DFT results

orthorhombic La2Mg4IrPd in #38; r2SCAN; 44 component of the elastic stiffness tensor in Voigt notation 19.8 GPa; 55 component of the elastic stiffness tensor in Voigt notation 33.0 GPa; 66 component of the elastic stiffness tensor in Voigt notation 51.3 GPa
TaZnAl2 in I4/mmm; r2SCAN; 11 component of the elastic stiffness tensor in Voigt notation 221 GPa; 12 component of the elastic stiffness tensor in Voigt notation 144 GPa; 13 component of the elastic stiffness tensor in Voigt notation 64.8 GPa; 33 component of the elastic stiffness tensor in Voigt notation 293 GPa; 44 component of the elastic stiffness tensor in Voigt notation 108 GPa; 66 component of the elastic stiffness tensor in Voigt notation 166 GPa